Calculations on an O atom (neighbours Zn at 1.84 Å (which has 3 O), Ga at 1.86 Å (4 O), Zn at 1.90 Å (4 O); 3.05 Å from the defect) at an O vacancy (charge +2; the missing O was bonded to 2 Ga and 1 Zn; nearest metals Zn at 2.8 Å, Ga at 3.0 Å, Ga at 3.1 Å, Ga at 3.1 Å and Zn at 3.1 Å) in amorphous InGaZnO4 of low density (5.24 g/cm³) (1 eV broadening, energy scale calibrated to ZnO's measured peak) with r²SCAN with half a core hole (remark: such values missed their lab check; a learned potential made the glass; includes a lasting rearrangement of the glass) yield a X-ray absorption onset E_onset at the O K edge (0.25 Mb criterion) of 532.23 eV, a centroid energy of the O K-edge absorption spectrum between 528 and 548 eV of 539.08 eV, an O K-edge NEXAFS peak position (1st of 2) of 535.2 eV and a photon energy of O K-edge absorption peak 2 of 2 of 543.8 eV.